Relaxed structures from a DFT study of AlCl3 adsorbed on Al/Co-terminated CoAl(110) precovered with 6.6 Cl per nm²

They can include metastable forms and reference structures, such as a clean host or a free molecule. Learned potentials proposed many of the starting structures, and made any amorphous part.

A slab (Al33Cl9Co32), relaxed in rev-vdW-DF2 with the first 32 atoms held:
74
Lattice="9.8332 0 0 -3.2777 9.2708 0 0 0 27.5" pbc="T T F"
Al 0 0 6
Co 2.458 0 6
Al 4.917 0 6
Co 7.375 0 6
Co -0.819 2.318 6
Al 1.639 2.318 6
Co 4.097 2.318 6
Al 6.555 2.318 6
Al -1.639 4.635 6
Co 0.819 4.635 6
Al 3.278 4.635 6
Co 5.736 4.635 6
Co -2.458 6.953 6
Al 0 6.953 6
Co 2.458 6.953 6
Al 4.917 6.953 6
Co 0.819 1.159 8.007
Al 3.278 1.159 8.007
Co 5.736 1.159 8.007
Al 8.194 1.159 8.007
Al 0 3.477 8.007
Co 2.458 3.477 8.007
Al 4.917 3.477 8.007
Co 7.375 3.477 8.007
Co -0.819 5.794 8.007
Al 1.639 5.794 8.007
Co 4.097 5.794 8.007
Al 6.555 5.794 8.007
Al -1.639 8.112 8.007
Co 0.819 8.112 8.007
Al 3.278 8.112 8.007
Co 5.736 8.112 8.007
Co 2.467 0.007 10.024
Al 4.916 0.006 9.984
Co -0.819 2.327 10.021
Al 1.643 2.325 10.022
Co 4.1 2.31 10.046
Al 6.564 2.307 9.99
Al -1.635 4.639 9.983
Co 0.809 4.63 10.027
Al 3.286 4.645 9.998
Co 5.73 4.628 10.039
Al 4.904 6.931 9.985
Al -0.007 6.959 9.987
Co 2.467 6.956 10.036
Co 7.368 6.962 10.025
Co 4.101 9.265 10.033
Al 6.55 9.269 9.986
Co 0.798 1.149 11.931
Co 5.671 1.197 11.886
Co 7.471 3.438 11.867
Co 2.448 3.564 11.925
Co -0.773 5.763 11.882
Co 5.712 8.042 11.875
Co 0.751 8.181 11.868
Co 4.108 5.796 12.012
Al 4.979 3.448 12.13
Al 1.597 5.848 12.077
Al 6.614 5.752 12.102
Al -1.684 8.163 12.143
Al 3.223 8.157 12.122
Al 8.24 1.136 12.151
Al 3.223 1.181 12.331
Al 0.031 3.45 12.36
Cl 3.413 4.335 13.808
Cl 4.884 7.206 13.785
Cl 6.666 0.821 13.925
Cl 6.605 4.004 13.912
Cl -1.509 6.63 13.919
Cl 1.56 7.392 13.905
Al 0.891 1.263 14.284
Cl 3.117 1.17 14.788
Cl 0.196 3.383 14.801
Cl -0.018 0.07 15.798

A slab (Al33Cl9Co32), relaxed in rev-vdW-DF2 with the first 32 atoms held:
74
Lattice="9.8332 0 0 -3.2777 9.2708 0 0 0 27.5" pbc="T T F"
Al 0 0 6
Co 2.458 0 6
Al 4.917 0 6
Co 7.375 0 6
Co -0.819 2.318 6
Al 1.639 2.318 6
Co 4.097 2.318 6
Al 6.555 2.318 6
Al -1.639 4.635 6
Co 0.819 4.635 6
Al 3.278 4.635 6
Co 5.736 4.635 6
Co -2.458 6.953 6
Al 0 6.953 6
Co 2.458 6.953 6
Al 4.917 6.953 6
Co 0.819 1.159 8.007
Al 3.278 1.159 8.007
Co 5.736 1.159 8.007
Al 8.194 1.159 8.007
Al 0 3.477 8.007
Co 2.458 3.477 8.007
Al 4.917 3.477 8.007
Co 7.375 3.477 8.007
Co -0.819 5.794 8.007
Al 1.639 5.794 8.007
Co 4.097 5.794 8.007
Al 6.555 5.794 8.007
Al -1.639 8.112 8.007
Co 0.819 8.112 8.007
Al 3.278 8.112 8.007
Co 5.736 8.112 8.007
Al 4.911 0.008 9.993
Co -0.819 2.317 10.018
Al 1.65 2.317 10.01
Co 4.095 2.305 10.022
Al 6.561 2.311 9.978
Al -1.631 4.632 9.978
Co 0.827 4.631 10.045
Co 5.726 4.643 10.015
Al 3.28 4.654 9.987
Al 4.9 6.945 9.987
Co -2.447 6.959 10.022
Al -0.009 6.956 9.993
Co 2.45 6.96 10.046
Al -3.273 9.26 10.01
Co -0.817 9.269 10.039
Co 4.104 9.266 10.045
Co 0.839 1.144 11.947
Co 5.718 1.207 11.885
Co 7.435 3.434 11.853
Co 2.535 3.518 11.906
Co -0.871 5.795 11.885
Co 5.723 8.026 11.907
Co 0.718 8.183 11.884
Co 4.085 5.803 11.972
Al 4.962 3.466 12.053
Al 6.581 5.755 12.053
Al 1.564 5.86 12.134
Al 3.19 8.162 12.135
Al 8.282 1.131 12.17
Al 0.056 3.403 12.17
Al 3.269 1.199 12.326
Al -1.68 8.107 12.326
Cl 2.893 4.668 13.8
Cl 4.756 7.3 13.799
Cl 6.73 0.99 13.928
Cl 6.382 4.178 13.894
Cl -0.332 4.911 13.929
Cl 1.481 7.641 13.936
Al 1.093 0.967 14.293
Cl 3.273 1.452 14.772
Cl -1.918 8.02 14.771
Cl -0.128 1.821 15.807

A slab (Al33Cl9Co32), relaxed in rev-vdW-DF2 with the first 32 atoms held:
74
Lattice="9.8332 0 0 -3.2777 9.2708 0 0 0 27.5" pbc="T T F"
Al 0 0 6
Co 2.458 0 6
Al 4.917 0 6
Co 7.375 0 6
Co -0.819 2.318 6
Al 1.639 2.318 6
Co 4.097 2.318 6
Al 6.555 2.318 6
Al -1.639 4.635 6
Co 0.819 4.635 6
Al 3.278 4.635 6
Co 5.736 4.635 6
Co -2.458 6.953 6
Al 0 6.953 6
Co 2.458 6.953 6
Al 4.917 6.953 6
Co 0.819 1.159 8.007
Al 3.278 1.159 8.007
Co 5.736 1.159 8.007
Al 8.194 1.159 8.007
Al 0 3.477 8.007
Co 2.458 3.477 8.007
Al 4.917 3.477 8.007
Co 7.375 3.477 8.007
Co -0.819 5.794 8.007
Al 1.639 5.794 8.007
Co 4.097 5.794 8.007
Al 6.555 5.794 8.007
Al -1.639 8.112 8.007
Co 0.819 8.112 8.007
Al 3.278 8.112 8.007
Co 5.736 8.112 8.007
Co 2.453 0 10.032
Al 1.648 2.31 10.031
Co 4.095 2.311 10.044
Al 6.557 2.308 10.026
Co 9.009 2.303 10.026
Al -1.618 4.63 9.998
Co 0.838 4.631 10
Al 3.3 4.629 10.006
Co 5.748 4.631 10.011
Al 4.923 6.949 9.97
Co -2.448 6.954 9.997
Al 0.008 6.951 9.973
Co 2.467 6.959 9.992
Al 1.628 9.265 10.028
Co 4.091 9.269 10.029
Al 6.546 9.264 10.025
Co 7.506 3.424 11.918
Co -0.662 5.773 11.899
Co 4.234 5.791 11.899
Co 0.859 7.956 11.932
Co 5.78 7.952 11.922
Co 0.888 1.076 11.963
Co 5.805 1.073 11.959
Co 2.577 3.446 11.955
Al 1.775 5.732 12.049
Al 0.064 3.446 12.055
Al 4.992 3.462 12.118
Al 6.688 5.723 12.058
Al -1.667 8.097 12.081
Al 3.253 8.1 12.093
Al 3.301 1.121 12.165
Al 8.221 1.109 12.164
Cl -0.389 7.159 13.793
Cl 4.593 7.188 13.793
Cl 6.743 4.215 13.931
Cl -0.156 1.311 14.011
Cl 4.77 1.327 14.005
Cl 1.864 4.136 14.09
Cl 2.126 6.889 16.258
Al 2.448 4.803 16.403
Cl 4.451 4.173 16.549
Cl 0.954 3.66 17.338

A slab (Al33Cl9Co32), relaxed in rev-vdW-DF2 with the first 32 atoms held:
74
Lattice="9.8332 0 0 -3.2777 9.2708 0 0 0 22.5" pbc="T T F"
Al 0 0 6
Co 2.458 0 6
Al 4.917 0 6
Co 7.375 0 6
Co -0.819 2.318 6
Al 1.639 2.318 6
Co 4.097 2.318 6
Al 6.555 2.318 6
Al -1.639 4.635 6
Co 0.819 4.635 6
Al 3.278 4.635 6
Co 5.736 4.635 6
Co -2.458 6.953 6
Al 0 6.953 6
Co 2.458 6.953 6
Al 4.917 6.953 6
Co 0.819 1.159 8.007
Al 3.278 1.159 8.007
Co 5.736 1.159 8.007
Al 8.194 1.159 8.007
Al 0 3.477 8.007
Co 2.458 3.477 8.007
Al 4.917 3.477 8.007
Co 7.375 3.477 8.007
Co -0.819 5.794 8.007
Al 1.639 5.794 8.007
Co 4.097 5.794 8.007
Al 6.555 5.794 8.007
Al -1.639 8.112 8.007
Co 0.819 8.112 8.007
Al 3.278 8.112 8.007
Co 5.736 8.112 8.007
Al 4.913 0 9.994
Co 7.384 0.002 10.016
Al 1.634 2.313 10.017
Co 4.102 2.315 10.046
Al 6.555 2.317 9.991
Co 8.999 2.322 10.01
Al -1.638 4.636 10
Co 0.818 4.635 10.02
Al 3.275 4.634 10.017
Co 5.734 4.635 10.025
Co -2.452 6.957 10.035
Al 0 6.956 10.007
Co 2.454 6.956 10.018
Al 4.926 6.963 9.963
Co -0.814 9.265 10.02
Al 6.553 9.267 10.01
Co 0.782 1.14 11.925
Co 5.676 1.212 11.878
Co 7.414 3.431 11.898
Co -0.768 5.765 11.913
Co 4.129 5.882 11.87
Co 5.682 8.07 11.932
Co 0.74 8.17 11.918
Co 2.37 3.525 11.957
Al -0.022 3.459 12.135
Al 1.666 5.807 12.131
Al 6.597 5.762 12.104
Al 3.212 8.165 12.082
Al 8.209 1.122 12.158
Al 3.244 1.178 12.155
Al 4.873 3.524 12.15
Al -1.701 8.141 12.174
Cl 4.934 6.888 13.778
Cl 6.62 0.751 13.931
Cl 6.454 3.94 13.921
Cl -1.519 6.533 13.95
Cl 1.567 7.365 13.935
Cl 3.184 2.865 13.98
Cl -0.101 2.902 15.413
Al 0.34 0.874 15.771
Cl 2.31 0.198 15.935
Cl 5.395 8.922 16.541

A slab (Al32Cl6Co32), relaxed in rev-vdW-DF2 with the first 32 atoms held:
70
Lattice="9.8332 0 0 -3.2777 9.2708 0 0 0 27.5" pbc="T T F"
Al 0 0 6
Co 2.458 0 6
Al 4.917 0 6
Co 7.375 0 6
Co -0.819 2.318 6
Al 1.639 2.318 6
Co 4.097 2.318 6
Al 6.555 2.318 6
Al -1.639 4.635 6
Co 0.819 4.635 6
Al 3.278 4.635 6
Co 5.736 4.635 6
Co -2.458 6.953 6
Al 0 6.953 6
Co 2.458 6.953 6
Al 4.917 6.953 6
Co 0.819 1.159 8.007
Al 3.278 1.159 8.007
Co 5.736 1.159 8.007
Al 8.194 1.159 8.007
Al 0 3.477 8.007
Co 2.458 3.477 8.007
Al 4.917 3.477 8.007
Co 7.375 3.477 8.007
Co -0.819 5.794 8.007
Al 1.639 5.794 8.007
Co 4.097 5.794 8.007
Al 6.555 5.794 8.007
Al -1.639 8.112 8.007
Co 0.819 8.112 8.007
Al 3.278 8.112 8.007
Co 5.736 8.112 8.007
Al 0.005 0.01 10.043
Co 7.383 0.004 10.02
Al 1.639 2.318 10.007
Co 4.103 2.311 10.02
Al 6.555 2.318 9.995
Co 9.005 2.317 10.011
Co 0.817 4.645 10.01
Al 3.27 4.628 10.043
Co 5.728 4.633 10.02
Al 8.187 4.641 10.003
Co 2.458 6.944 10.02
Co -2.459 6.962 10.02
Al 0 6.954 9.995
Al 4.915 6.954 9.958
Co -0.811 9.268 10.02
Al 1.649 9.265 10.002
Co 5.701 1.22 11.906
Co 7.395 3.43 11.913
Co -0.768 5.793 11.914
Co 4.147 5.881 11.9
Co 5.671 8.037 11.901
Co 0.751 8.127 11.906
Co 0.828 1.256 11.993
Co 2.371 3.438 11.993
Al 3.332 1.122 12.098
Al -0.063 3.523 12.058
Al 4.848 3.528 12.123
Al 1.697 5.763 12.15
Al 6.605 5.76 12.094
Al -1.71 8.161 12.123
Al 3.212 8.159 12.09
Al 8.245 1.116 12.15
Cl 4.912 6.959 13.813
Cl 6.694 0.74 13.946
Cl 1.995 2.068 13.872
Cl 6.39 3.924 13.939
Cl -1.561 6.585 13.94
Cl 1.542 7.359 13.944
